First-principles data

Calculations on the (101) surface of PdAgSn4 (P4/mmm) (7.6 Å film) with r2SCAN+SOC (remark: doubtful) yield a density of electronic states g(E) within roughly 0.2 eV on either side of the Fermi level of 0.365 states/eV per atom.
With HISS, we obtain for the (001) surface of Ti₂IrGe₂ (titanium iridium germanide) (C2/m, No. 12) (8.4 Å slab) a density of electronic states g(E) within roughly 0.2 eV on either side of the Fermi level of 0.293 states/eV per atom.
Calculations on the (112̄0) surface of Ba₂PdGe (barium palladium germanide) (R3m, No. 160) (9.0 Å slab) with r²SCAN yield a density of electronic states g(E) within roughly 0.2 eV on either side of the Fermi level of 0.781 states/eV per atom.
Calculations on the (100) D022 Al₃V surface (I4/mmm, No. 139) (7.5 Å slab) with GGA-PBEsol yield a density of electronic states g(E) within roughly 0.2 eV on either side of the Fermi level of 0.684 states/eV per atom, a spin polarization around the Fermi energy of -4.48 % and a max. atomic spin moment ms of 0.800 μB.
Calculations on the (11-20) surface of Hf2ZrNbN3 (R3m) (7.9 Å film) with DFT-LDA yield a density of electronic states g(E) within roughly 0.2 eV on either side of the Fermi level of 0.565 states/eV per atom.
With DFT-LDA, we obtain for the (100) intermetallic TaRuCo₂ surface (I4/mmm, No. 139) (3.7 Å slab) a density of electronic states g(E) within roughly 0.2 eV on either side of the Fermi level of 1.515 states/eV per atom, a spin polarization around the Fermi energy of -29.56 % and a max. atomic spin moment ms of 0.287 μB.
Calculations on the (101̄1) intermetallic Ru₄Rh surface (P3̄m1, No. 164) (9.3 Å slab) with r²SCAN yield a density of electronic states g(E) within roughly 0.2 eV on either side of the Fermi level of 1.228 states/eV per atom.
With r²SCAN, we obtain for Y2ZnAl (Fm-3m) a density of electronic states g(E) within roughly 0.2 eV on either side of the Fermi level of 0.549 states/eV per atom and an average electron speed at the Fermi level of 4.227 10⁵ m/s.
Calculations on intermetallic HfNiGa (P6̄2m, No. 189) with GGA-PBEsol yield a density of electronic states g(E) within roughly 0.2 eV on either side of the Fermi level of 0.317 states/eV per atom.
With GGA-PBEsol, we obtain for the (110) intermetallic TaW₂Mo₄ surface (I4mm, No. 107) (11.1 Å slab) (remark: doubtful) a density of electronic states g(E) within roughly 0.2 eV on either side of the Fermi level of 0.724 states/eV per atom.
Calculations on the (010) ordered TaNiGe₀.₅Si₀.₅ surface (Pmc2₁, No. 26) (21.2 Å slab) with r²SCAN yield a density of electronic states g(E) within roughly 0.2 eV on either side of the Fermi level of 0.660 states/eV per atom.
With rev-vdW-DF2, we obtain for a (001) film of MgHf4N5 (about 9 Å thick ({100} on the underlying cubic axes)) a density of electronic states g(E) within roughly 0.2 eV on either side of the Fermi level of 0.158 states/eV per atom.